formula, space group, case, method, result, measured
Al1 N3 Sc2 (001) surface, No. 71, 18.5 Å thick film, DFT (PBE), surface energy 2.55 J/m², -
NbW2Mo3, Cmm2, -, PET-OMat-S (machine-learned potential), average volume per atom 16.3 A^3/atom, -
YScGaN3, P3m1, "Si substituting for Ga, 1 in 4", DFT (PBEsol), substitutional energy -0.37 eV, -
Mo1 S3 Te1 W1, No. 156, "Mo_W^{0} defect, 24-atom simulation cell", r2SCAN+D3(BJ), calculated width of the largest electronic gap close to E_F 0.497 eV; calculated energy gap between occupied and unoccupied states 0.497 eV, -
rock-salt HfN, No. 225, -, DFT (r2SCAN), N(E) within ~0.4 eV of E_F 0.278 states/eV per atom, -
C2 Hf2 N3 Ti3, No. 160, -, DFT (LDA), N(E) within ~0.4 eV of E_F 0.303 states/eV per atom, -
O2 Ti1 (010) surface, No. 62, 9.4 Å thick film, PBE+rVV10L, CBM depth below vacuum 4.47 eV, O2 Ti1 (phase not stated): electron affinity = 4.1 eV (from conduction band minimum versus vacuum)
N3 Sc2 Y1 (110) surface, No. 139, 6.9 Å thick film, DFT (PBEsol), CBM depth below vacuum 3.17 eV, -